Q: What does ωB97M-V/SMD//B3LYP-D4 give for the rupture of the B–O bond of BF<sub>2</sub>-OSi(OH)<sub>3</sub> (a molecular model of borosilicate glass) by the H<sub>2</sub>F<sub>3</sub>⁻ anion in water (3 further explicit waters, etchant at 1 mol/L, associative path) (remark: this method missed its lab check; no saddle was found, so a constrained structure stands in for it)?
A: The Gibbs activation energy ΔG‡ of TS1 measured from the separate reactants (2 H transfers with formation of the B-O bond, 25 °C) is 13.9 kJ/mol.

Q: What does HSE06 on r²SCAN geometries give for an O atom (bonded to 3 Ga at 1.85 to 1.91 Å) in amorphous ternary oxide containing gallium and zinc in a mole ratio of 5 to 1 (defect-free, quenched sample 8) (remark: such values missed their lab check; a learned potential made the glass)?
A: The NQCC C_Q for ¹⁷O is 6.53 MHz.

Q: What does HSE06 on r²SCAN geometries give for an O atom (bonded to 4 Zn; 3.72 Å from the defect) at an O vacancy (charge 0; the missing O was bonded to 2 Ga and 1 Zn; nearest metals Ga at 1.6 Å, Ga at 1.8 Å, Zn at 2.5 Å, Zn at 3.0 Å and Zn at 3.4 Å) in amorphous ternary oxide containing gallium and zinc in a mole ratio of 1 to 5 (remark: such values missed their lab check; a learned potential made the glass)?
A: The NQCC C_Q for ¹⁷O is -1.74 MHz.

Q: What does transition-state theory on r²SCAN+rVV10 with RPBE's prefactor give for a single Ta adatom on Fe(100) (remark: this method missed its lab check on barriers)?
A: The Γ<sub>hop</sub> per path in the easiest direction at 25 °C is 56 s⁻¹, the Γ<sub>hop</sub> per path in the easiest direction at 100 °C is 6900 s⁻¹, the Γ<sub>hop</sub> per path in the easiest direction at 250 °C is 1.7e+06 s⁻¹ and the Γ<sub>hop</sub> per path in the easiest direction at 400 °C is 3.5e+07 s⁻¹.

Q: What does transition-state theory on RPBE//r²SCAN+rVV10 give for the reaction W(CO)6 → W(CO)5* + CO (neutral ligand's displacement) on hydroxylated monoclinic HfO2(-111), with 2.3 terminal OH and 2.3 bridging OH per nm² (1.31 nm² cell) (remark: not checked against measurements; the barrier may be largely the molecule's release from another site)?
A: The log10(rate/s⁻¹) per free site from the gas at 1 Torr, 100 °C is -29.8, the log10(rate/s⁻¹) per free site from the gas at 1 Torr, 200 °C is -23.5, the log10(rate/s⁻¹) per free site from the gas at 1 Torr, 300 °C is -19.4 and the log10(rate/s⁻¹) per free site from the gas at 1 Torr, 400 °C is -16.4.

Task: estimate the rev-vdW-DF2 on r²SCAN+rVV10 geometries result for the reaction Zr-O + HBr → Zr-Br + H-O of one molecule with one Zr-O bond in amorphous-phase ZrO<sub>2</sub> (at one 2.18 Å bond picked as typical, with the attacked Zr bonded to 7 O, and the leaving O to 3 Zr at angles of 102° and 103° to the bond) (remark: not checked against measurements; a learned potential made the glass; other bonds change too; the search is unsure in glasses with a metal).
Answer: ΔE(free molecule + empty glass → pre-reaction complex) 4.01 eV

Task: estimate the rev-vdW-DF2 result for the elementary step *SiH<sub>3</sub>N(CH<sub>3</sub>)<sub>2</sub> → *SiH<sub>2</sub>N(CH<sub>3</sub>)<sub>2</sub> + *H over Sc/Si-terminated ScSi(010) (lattice parameters ordered c < a < b) (remark: not checked against measurements).
Answer: reaction energy with each species adsorbed separately -0.15 eV

Task: estimate the ωB97X-D3(BJ) result for the reactant complex of the gas-phase ligand exchange WH(O)2Cl + AlH3 → WH2(O)2 + AlH2Cl (singlet).
Answer: r(W–Cl) of the scissile bond 2.25 Å, Mayer bond order of the W–Cl bond broken in the reaction 1.15, r(Al–H) of the scissile bond 1.72 Å, Mayer bond order of the Al–H bond broken in the reaction 0.49, W–H distance (bond formed in the reaction) 2.03 Å and W-H Mayer bond order (bond formed by the reaction) 0.42

Task: estimate the r²SCAN+rVV10 result for N-substituted m-phase Hf<sub>0.5</sub>Zr<sub>0.5</sub>O<sub>2</sub> (P21/c) with an anion-site N fraction of 3.12% and a compensating O-vacancy fraction of 1.56% (clamped to the polar phase's (001) plane at -2% biaxial strain, in its own lowest orientation, one quasi-random Hf16Zr16O61N2 cell).
Answer: mean q<sub>B</sub>(Hf) 2.70 e, mean q<sub>B</sub>(Zr) 2.66 e, mean q<sub>B</sub>(O) -1.35 e and mean q<sub>B</sub>(N) -1.73 e

Task: estimate the transition-state theory on HSE06-D3(BJ)//r²SCAN+rVV10 result for the reaction H* + H* → H2(g) (recombinative desorption) at facing atoms of two dimer rows (Ge-H and Ge-H) on H-covered Ge(001)-2×1 (2.56 nm² cell) (remark: r2SCAN+rVV10 missed its lab check on barriers).
Answer: log10[k(300 °C)/s⁻¹] -4.8, log10[k(400 °C)/s⁻¹] -2.1 and log10[k(500 °C)/s⁻¹] 0.0

Q: What does RPBE//r²SCAN+rVV10 give for the reaction H2O(g) + CH3* → OH* + CH4(g) (exchange with a surface group; the molecule's H atom bonds to the surface group's C atom, and the rest of the molecule stays on the surface) at a surface In atom on otherwise unpassivated InN(10-10) surface (a neighbouring N bears H, 1.61 nm² cell) (remark: not checked against measurements)?
A: The precursor-state adsorption energy before reaction (negative = bound) is -0.38 eV, the reaction energy from separated reactants to separated products is -0.63 eV, the reaction energy to the adsorbed product state, referenced to the separated reactants, before desorption is -0.53 eV and the desorption energy of the gaseous product is -0.11 eV.

Task: estimate the PBEsol ΔSCF on r²SCAN+rVV10 geometries result for a surface Al atom (bonded to 5 O; 2.4 Å below the adsorbate-free surface's top heavy atom) beside intact adsorbed PH3 on bare a-Al<sub>2</sub>O<sub>3</sub> surface (coverage 0.90 per nm²) (remark: its lab check passed, but had no case like this; one small patch, and a learned potential made the glass).
Answer: ΔBE(Al 2p3/2) vs. the substrate peak 0.25 eV

Task: estimate the DFT-HSE06 result for Ag<sub>Ga</sub> in hexagonal GaN (charge +1, spin 3/2, about C3v symmetry, nucleus: Ga with 4 N at 1.93 to 1.96 Å, 3.24 Å from the atom with the most spin, mean of 3 alike) (remark: the isotropic part lacks core polarization).
Answer: ⁶⁹Ga A-tensor eigenvalue of least magnitude -21.0 MHz, intermediate-magnitude principal value of the ⁶⁹Ga hyperfine tensor -23.1 MHz and largest-magnitude principal value of the ⁶⁹Ga hyperfine tensor -23.5 MHz

Task: estimate the RPBE on rescaled r²SCAN geometries result for He trapped at a vacancy of Ru in RuSi (space group Pm-3m) (He next to 8 Si and 6 Ru, including the vacancy's formation, He taken from He gas, removed Ru referred to the pure element) (remark: not checked against measurements).
Answer: energy of solution ΔE<sub>sol</sub> (ZPE not included) 3.71 eV and ΔE<sub>sol</sub> (with r2SCAN ZPE correction) 3.83 eV

Task: estimate the r²SCAN ΔSCF result for a Ga atom (neighbours O at 1.89, 1.96, 1.98 and 2.08 Å; H at 1.63 Å; nearest metal Ga at 2.96 Å; 1.63 Å from the defect) at an O vacancy with one H 3.9 Å away (charge -1; as H on metal; the missing O was bonded to 1 Ga and 3 Zn; the metals nearest to the vacant site are Zn at 1.5 Å, Zn at 1.6 Å, Zn at 1.8 Å, Zn at 2.0 Å and Zn at 3.3 Å) in amorphous ternary oxide containing gallium and zinc in a mole ratio of 1 to 2 (remark: not checked against measurements; a learned potential made the glass; metals trap two of the electrons, and in HSE06 such forms are almost never as stable as charge +1; without the cell's charged background, about 0.2 eV higher per unit of positive charge).
Answer: Ga 2p BE shift vs. mean Ga BE of the defect-free film 0.02 eV

Q: What does HSE06 ΔSCF on r²SCAN geometries give for an In atom (neighbours O at 2.09, 2.17, 2.19, 2.21, 2.25 and 2.30 Å; nearest metal In at 3.12 Å; 2.39 Å from the defect) at interstitial H (charge +1; as a hydroxyl; nearest metals In at 2.4 Å, In at 2.6 Å, In at 2.7 Å, In at 2.8 Å and In at 3.1 Å) in non-crystalline In–Ga–Zn oxide with [In]:[Ga]:[Zn] = 10:1:1 (remark: not checked against measurements; a learned potential made the glass; without the cell's charged background, about 0.2 eV higher per unit of positive charge)?
A: The In 3d BE shift vs. mean In BE of the defect-free film is 0.26 eV.

Task: estimate the PBEsol on HSE06 geometries result for a Ti<sub>Al</sub>-Zn<sub>Al</sub> pair in wurtzite AlN (space group P6<sub>3</sub>mc, #186) (charge -1, spin 1/2, about Cs symmetry).
Answer: total spin-up minus spin-down population of the Al atoms 0.10 electrons, total spin-up minus spin-down population of the N atoms 0.10 electrons, total spin-up minus spin-down population of the Ti atoms 0.80 electrons and total spin-up minus spin-down population of the Zn atoms 0.01 electrons

Q: What does B3LYP-D4/C-PCM give for the intermediate in the aqueous cleavage of the Si-Si bond of SiH2(SiH3)-SiH3 (a cluster model of silicon) by HF (2 further explicit waters, etchant at 1 mol/L, associative path; at this point: adduct)?
A: The r(Si–Si_leaving) is 2.512 Å, the silicon–fluorine distance in the new bond is 1.778 Å and the ∠(new ligand–central atom–leaving group) is 175 deg.

Q: What does LAK on r²SCAN geometries give for an O atom (bonded to 3 Ga; 2.31 Å from the defect) at an O vacancy (charge +2; the missing O was bonded to 3 Ga; nearest metals Ga at 2.3 Å, Ga at 2.3 Å, Ga at 2.5 Å, Ga at 3.1 Å and Ga at 3.1 Å) in amorphous Ga2O3 (remark: such values missed their lab check; a learned potential made the glass)?
A: The NQCC C_Q for ¹⁷O is 6.51 MHz.

Q: What does r²SCAN+rVV10//rev-vdW-DF2 give for CH<sub>3</sub>CHCH<sub>2</sub>* → CH<sub>3</sub>CHCH* + H*, Al/Cu-terminated η2-CuAl(001), axes b < c < a (remark: the same calculation in rev-vdW-DF2 missed its lab check)?
A: The activation barrier relative to the adsorbed reactant is 1.32 eV and the transition-state energy referenced to the vapour-phase reactant is 0.07 eV.

Q: What does r²SCAN+rVV10 give for the band of the rock of CH3 bonded to N (mixed with the antisymmetric deformation of CH3 bonded to N; the highest in wavenumber of 3 such; 3 modes per cell) at the reacting site after the step Ge-O-H* + Hf(NMe2)4 → Ge-O-Hf(NMe2)3* + HNMe2 (earlier: GeCl4 binds at O-H and loses Cl as HCl, then H2O replaces the grafted group's Cl with OH, releasing HCl (three times)) on hydroxylated α-cristobalite SiO<sub>2</sub>(101) (single silanols, 4.9 OH/nm²) (1.6 nm² cell) (remark: not checked against measurements; the product may have lower forms)?
A: The absolute IR intensity A per cell (E-field perpendicular to the surface) is 18 km/mol.

Task: estimate the DFT (LDA) result for rock salt Zn0.67Mg0.33O with S on 4.17% of the anion sites (stress-free, one quasi-random Zn32Mg16O46S2 cell) (remark: the same calculation in r2SCAN+rVV10 missed its lab check).
Answer: relative energy (wurtzite phase = 0) 92.6 meV per formula unit

Q: What does PBE0-D3(BJ)/SMD//B3LYP-D4 give for the aqueous-phase reaction SiF<sub>3</sub>-Si(SiH<sub>3</sub>)<sub>2</sub>GeH<sub>3</sub> + HF<sub>2</sub>⁻ (Si–Si cleavage, SiGe cluster model) (3 further explicit waters, etchant at 1 mol/L, associative path) (remark: this method missed its lab check)?
A: The G<sub>rel</sub> of the reactant complex (RC) at 25 °C, with the infinitely separated reactants set to zero is 28.1 kJ/mol, the ΔG for forming the first intermediate, an adduct, from the separate reactants at 25 °C is -10.1 kJ/mol, the G<sub>rel</sub> of the second TS (H transfer and Si–F bond formation, 25 °C, zero at the isolated reactants) is 16.7 kJ/mol, the free energy of intermediate 2 (an adduct) with respect to the isolated reactants at 25 °C is -0.1 kJ/mol, the Gibbs free energy of TS3 relative to separated reactants (Si–Si cleavage, 25 °C) is 24.4 kJ/mol and the ΔG(INT3) vs. separated reactants (bond broken, new group on the center, 25 °C) is -0.5 kJ/mol.

Task: estimate the RPBE ΔSCF on r²SCAN+rVV10 geometries result for a Mo atom (in F4Mo; bonded to 4 F, and to Al of the surface) of reacted MoF6 (split into F4Mo (on Al) and 2 × F (on Al)) on clean (111) surface of aluminum (coverage 0.91 per nm²) (remark: its lab check passed, but had no case like this; its calibration, in a metal, may not carry over; other products may be lower; less sure for a transition metal in a compound).
Answer: Mo 3d5/2 core-level binding energy (CLBE, Fermi-level reference, aligned to one measured peak) 228.41 eV

Task: estimate the HSE06-D3(BJ)//r²SCAN+rVV10 result for the etch step (*Ge)2(*GeH)SiF + HF(g) + H2O(g) → (*Ge)(*GeH)SiF2 + *GeH + H2O(g) (HF breaking the Si-Ge back bond, with H2O as the proton's relay) on H-terminated Si<sub>0.5</sub>Ge<sub>0.5</sub>(100)-(2×1) with one H per dimer atom (at the Si that starts bonded to F at 1.61, Ge at 2.38, Ge at 2.39 and Ge at 2.45 Å, whose 2.39 Å bond breaks, 1.22 nm² cell) (remark: r2SCAN+rVV10 missed its lab check on barriers; a higher saddle may lie on the way; one random arrangement of the alloy; the saddle covers only a later part of the step).
Answer: activation energy from the adsorbed state 1.14 eV and transition-state energy minus the sum of the isolated reactant energies 0.33 eV

Task: estimate the r²SCAN+rVV10 result for a surface O atom (bonded to H and 2 Zn; accepting an H bond from O; 0.2 Å above the adsorbate-free surface's top heavy atom) beside intact adsorbed ClF3 on hydroxylated w-ZnO(0001) with a bridging OH coverage of 5.6 nm⁻² (coverage 0.92 per nm²) (remark: the slab has an unscreened polarization field; partly dissociated, with a bond stretched by over 18%; at best metastable, as a reacted form is lower; a bond of the surface opens).
Answer: oxygen–hydrogen bond length 0.96 Å, shortest O–Zn bond length 2.10 Å, longest O–Zn bond length 2.13 Å and H-bond distance as acceptor, measured to the H on the donor O 1.55 Å

Q: What does LAK on r²SCAN geometries give for an O atom (bonded to 2 In and 1 Ga; 3.65 Å from the defect) at interstitial H (charge -1; as a hydroxyl; nearest metals Ga at 2.3 Å, In at 2.6 Å, In at 2.7 Å, Ga at 2.7 Å and Ga at 2.7 Å) in amorphous ternary oxide containing indium and gallium in a mole ratio of 1 to 1 (remark: such values missed their lab check; a learned potential made the glass; metals trap two of the electrons, and in HSE06 such forms are almost never as stable as charge +1; includes a lasting rearrangement of the glass)?
A: The NQCC C_Q for ¹⁷O is 3.16 MHz.

Q: What does r²SCAN+rVV10 give for anatase TiO2 with 1 Y for Ti and 1 Sb for Ti in 16 formula units (lowest arrangement found, stress-free, space group C2) (remark: not checked against measurements)?
A: The ECoN(Sb) is 6, the largest Sb displacement magnitude u<sub>max</sub> from ideal positions is 0.00 Å, the mean distance between yttrium and its coordinating neighbours is 2.161 Å, the shortest bond distance involving yttrium is 2.122 Å, the ECoN(Y) is 5.8 and the largest Y displacement magnitude u<sub>max</sub> from ideal positions is 0.01 Å.

Q: What does r²SCAN ΔSCF on r²SCAN+rVV10 geometries give for a C atom (bonded to 3 H and Al; one of 2 alike) of intact adsorbed AlMe2(OiPr) on TiN(111) with a full NH adlayer extending the nitrogen sublattice (coverage 1.08 per nm²) (remark: not checked against measurements; an idealized termination; the hole is probably overscreened in this small cell)?
A: The C 1s core-level shift vs. C bonded to 3 H and Al in gaseous AlMe2(OiPr) (adsorbate-free surface work function added) is -3.21 eV and the final-state (screening) part of the C 1s shift (relative to C bonded to 3 H and Al in gaseous AlMe2(OiPr), after adding the adsorbate-free surface's work function) is -1.53 eV.

Task: estimate the PBEsol on r²SCAN geometries result for Sn<sub>Ta</sub> in TaN (space group P-6m2, #187) (rich limits set by the pure elements or spontaneous vacancies, ignoring other compounds) (remark: not checked against measurements).
Answer: defect formation energy of dissolved Sn, Ta-rich chemical potentials, bulk Sn reference 5.12 eV and defect formation energy of dissolved Sn, N-rich chemical potentials, bulk Sn reference 2.45 eV

Task: estimate the DFT-r2SCAN result for Sc-doped GaSb (F-43m, 5.5×10²⁰ cm⁻³, 3.12% of Ga sites substituted) (periodic array of neutral dopants, at the undoped r2SCAN+rVV10 lattice, no spin-orbit coupling) (remark: not checked against measurements).
Answer: free carriers per dopant in the host bands 0.00

Q: What does DFT-HSE06 give for wurtzite AlN with Sr on 12.5% of the cation sites and Hf on 12.5% of the cation sites (stress-free, one quasi-random Al36Sr6Hf6N48 cell, single domain) (remark: not checked against measurements)?
A: The elastic constant C<sub>11</sub> is 281 GPa, the elastic constant C<sub>12</sub> is 126 GPa, the elastic constant C<sub>13</sub> is 108 GPa, the elastic constant C<sub>33</sub> is 258 GPa and the elastic constant C<sub>44</sub> is 83 GPa.